r2SCAN+rVV10 run on single Hf adatom on clean TiN(100) (remark: the program warned about an electronic state) finished: minimum adatom–N distance in the ground-state adsorption geometry = 1.99 Å, height above the topmost atom of the clean surface at the most stable adsorption site = 1.97 Å, QTAIM (Bader) charge at the minimum-energy site = 0.40 e, abs(m_s) of the adatom from Hirshfeld partitioning, lowest-energy adsorption site = 0.76 μB
r2SCAN+rVV10 run on isolated Mn adatom on clean β-Si3N4(0001) (remark: the surface is metastable, as it has a lower form) finished: d_min(adatom–N) at the saddle point of the lowest-energy hopping path = 1.84 Å, height above the topmost atom of the clean surface at the saddle point of the lowest-barrier hop = 1.11 Å, Bader charge at the saddle point of the lowest-barrier hop = 0.96 e, unsigned Hirshfeld spin moment of the adatom in the transition state for the easiest hop = 4.17 μB